{"compound": "orthorhombic BaCoSi2", "space_group": "Pmmn", "method": "vdW-DF3-opt1", "density of states within about 0.2 eV of the Fermi level [states/eV per atom]": 0.542}
{"compound": "CsCl-type RhZn", "system": "(110) surface, film 6.3 angstroms in thickness", "method": "HSE", "density of states within about 0.2 eV of the Fermi level [states/eV per atom]": 0.466}
{"compound": "tetragonal YCo4Sn2Ge4", "space_group": "I-42m", "system": "(001) surface, film 12.5 angstroms in thickness", "method": "r²SCAN", "density of states within about 0.2 eV of the Fermi level [states/eV per atom]": 0.604}
{"compound": "ZrIrCu", "space_group": "Cmcm", "system": "(100) surface, 8.4 Å film", "method": "HSE", "density of states within about 0.2 eV of the Fermi level [states/eV per atom]": 0.458}
{"compound": "cubic BaPdSi", "space_group": "P213", "system": "(001) surface, film 10.0 angstroms in thickness", "method": "r²SCAN", "density of states within about 0.2 eV of the Fermi level [states/eV per atom]": 0.585}
{"compound": "Y2IrSi2", "space_group": "C2/m", "system": "(010) surface, 8.3 Å film", "method": "r²SCAN", "density of states within about 0.2 eV of the Fermi level [states/eV per atom]": 0.571}
{"compound": "Y5CN4", "space_group": "R-3m", "method": "HSE", "density of states within about 0.2 eV of the Fermi level [states/eV per atom]": 0.158}
{"compound": "orthorhombic Y2ScRh3", "space_group": "Cmmm", "system": "(100) surface, film 9.4 angstroms in thickness", "method": "vdW-DF3-opt1", "remark": "doubtful", "density of states within about 0.2 eV of the Fermi level [states/eV per atom]": 0.646}
{"compound": "tetragonal CaZr4Zn5", "space_group": "P4/mmm", "method": "HSEsol", "density of states within about 0.2 eV of the Fermi level [states/eV per atom]": 0.252}
{"compound": "GdPdBi", "system": "(110) film, about 12 Å thick", "method": "HSE", "density of states within about 0.2 eV of the Fermi level [states/eV per atom]": 0.077, "spin polarisation near the Fermi level [%]": 46.97, "largest spin moment on one atom [μB]": 7.057}
{"compound": "ZrMnGe", "system": "(001) film, about 14 Å thick (on the ordered crystal's own axes), with Hf for the outermost Zr", "method": "HSE", "density of states within about 0.2 eV of the Fermi level [states/eV per atom]": 0.371, "spin polarisation near the Fermi level [%]": -28.65, "largest spin moment on one atom [μB]": 3.267}
{"compound": "PtCuAl", "space_group": "F-43m", "method": "vdW-DF-cx", "density of states within about 0.2 eV of the Fermi level [states/eV per atom]": 0.355, "mean Fermi velocity [10⁵ m/s]": 8.677}
{"compound": "Ti3In", "space_group": "Pm-3m", "system": "(111) surface, 9.5 Å film", "method": "HSE03", "density of states within about 0.2 eV of the Fermi level [states/eV per atom]": 1.041}
{"compound": "tetragonal La5InSe4", "space_group": "I4/m", "system": "(100) surface, film 9.7 angstroms in thickness", "method": "HSE", "density of states within about 0.2 eV of the Fermi level [states/eV per atom]": 0.431}
{"compound": "tetragonal Hf2FeIn", "space_group": "P4/mmm", "system": "(110) surface, film 10.7 angstroms in thickness", "method": "GGA-PBEsol", "density of states within about 0.2 eV of the Fermi level [states/eV per atom]": 0.771}
{"compound": "TiV4Cr", "space_group": "C2/m", "system": "(010) surface, 6.2 Å film", "method": "GGA-PBEsol", "density of states within about 0.2 eV of the Fermi level [states/eV per atom]": 1.411}
{"compound": "tetragonal CaLa2Zn", "space_group": "P4mm", "system": "(110) surface, film 12.9 angstroms in thickness", "method": "r²SCAN+SOC", "density of states within about 0.2 eV of the Fermi level [states/eV per atom]": 1.114}
{"compound": "NiSnBi", "space_group": "R-3m", "method": "HSE", "density of states within about 0.2 eV of the Fermi level [states/eV per atom]": 0.282}
{"compound": "tetragonal PtAuCuIn", "space_group": "I-4m2", "system": "(100) surface, film 8.0 angstroms in thickness", "method": "HSE", "density of states within about 0.2 eV of the Fermi level [states/eV per atom]": 0.291}
{"compound": "rhombohedral SrAu3", "space_group": "R-3m", "system": "(11-20) surface, film 9.3 angstroms in thickness", "method": "AM05", "density of states within about 0.2 eV of the Fermi level [states/eV per atom]": 0.292}
{"compound": "tetragonal CaCo4In6", "space_group": "I-42m", "system": "(100) surface, film 9.9 angstroms in thickness", "method": "r²SCAN", "density of states within about 0.2 eV of the Fermi level [states/eV per atom]": 0.493, "spin polarisation near the Fermi level [%]": 4.33, "largest spin moment on one atom [μB]": 1.929}
{"compound": "Zr2AuB2", "space_group": "Cmmm", "method": "optB88-vdW", "density of states within about 0.2 eV of the Fermi level [states/eV per atom]": 0.520}
{"compound": "Rh5Zn", "space_group": "P4/mmm", "system": "(101) surface, 10.5 Å film", "method": "r²SCAN", "density of states within about 0.2 eV of the Fermi level [states/eV per atom]": 1.316}
{"compound": "ScZrGe", "space_group": "P4/nmm", "system": "(001) surface, 22.5 Å film", "method": "rev-vdW-DF2", "density of states within about 0.2 eV of the Fermi level [states/eV per atom]": 0.731}